| Crystal | Space group | Method | Result |
|---|---|---|---|
| monoclinic cadmium dihydroxide | - | r2SCAN | electron–LO-phonon coupling constant αe 1.65; stabilisation energy of the electron polaron 92 meV; polaron effective mass m*p (electron) 0.45 m0; Fröhlich coupling constant α for holes 4.96; binding energy of the hole polaron 293 meV; effective longitudinal optical phonon frequency 55 meV |
| hexagonal neodymium trihydroxide | - | r2SCAN | electron–LO-phonon coupling constant αe 2.96; stabilisation energy of the electron polaron 179 meV; polaron effective mass m*p (electron) 1.1 m0; Fröhlich coupling constant α for holes 4.44; binding energy of the hole polaron 273 meV; effective longitudinal optical phonon frequency 58 meV |
| monoclinic Ge2SeS3 | Cm | r²SCAN+rVV10 and r²SCAN | electron–LO-phonon coupling constant αe 0.642; stabilisation energy of the electron polaron 27 meV; polaron effective mass m*p (electron) 0.66 m0; Fröhlich coupling constant α for holes 1.15; binding energy of the hole polaron 49 meV; hole polaron effective mass 2.3 m0 |
| rhombohedral SnGe7Te8 | R3m | r²SCAN+rVV10 and r²SCAN | electron–LO-phonon coupling constant αe 0.199; stabilisation energy of the electron polaron 3.6 meV; polaron effective mass m*p (electron) 0.20 m0; Fröhlich coupling constant α for holes 0.120; binding energy of the hole polaron 2.2 meV; hole polaron effective mass 0.083 m0 |
| matlockite-type calcium hydride chloride | - | r2SCAN | electron–LO-phonon coupling constant αe 2.57; stabilisation energy of the electron polaron 138 meV; polaron effective mass m*p (electron) 1.1 m0; Fröhlich coupling constant α for holes 8.76; effective longitudinal optical phonon frequency 52 meV |
| delafossite AgRhO2 | R-3m | r2SCAN | electron–LO-phonon coupling constant αe 0.155; stabilisation energy of the electron polaron 10 meV; polaron effective mass m*p (electron) 0.49 m0; effective longitudinal optical phonon frequency 66 meV |
| triclinic Y3TaO7 | P-1 | r2SCAN | electron–LO-phonon coupling constant αe 4.34; stabilisation energy of the electron polaron 331 meV; effective longitudinal optical phonon frequency 71 meV |
| triclinic Y2GeO4(CO3) | P-1 | r2SCAN | electron–LO-phonon coupling constant αe 2.58; stabilisation energy of the electron polaron 165 meV; polaron effective mass m*p (electron) 1.1 m0; Fröhlich coupling constant α for holes 9.03; effective longitudinal optical phonon frequency 62 meV |
| YP3O9 | Cc | r2SCAN | electron–LO-phonon coupling constant αe 2.57; stabilisation energy of the electron polaron 190 meV; polaron effective mass m*p (electron) 0.94 m0; Fröhlich coupling constant α for holes 8.87; effective longitudinal optical phonon frequency 71 meV |
| rhombohedral LiSr3Be3(BO3)3F4 | R3m | r2SCAN | electron–LO-phonon coupling constant αe 3.35; stabilisation energy of the electron polaron 198 meV; polaron effective mass m*p (electron) 1.2 m0; Fröhlich coupling constant α for holes 6.22; effective longitudinal optical phonon frequency 56 meV |
| monoclinic ThZr2F12 | C2/m | r2SCAN | electron–LO-phonon coupling constant αe 8.07; effective longitudinal optical phonon frequency 59 meV |
| tetragonal Zr2TiPd4Sb4 | I-42m | r2SCAN | electron–LO-phonon coupling constant αe 0.132; stabilisation energy of the electron polaron 3.6 meV; polaron effective mass m*p (electron) 0.58 m0; Fröhlich coupling constant α for holes 0.159; binding energy of the hole polaron 4.3 meV; hole polaron effective mass 0.64 m0 |